Calculations on Y2GeSb (Cmcm) with r2SCAN+rVV10 yield a bulk modulus of 71 GPa.
Calculations on BaIrO4 (No. 2) with r2SCAN meta-GGA yield a bulk modulus of 66 GPa.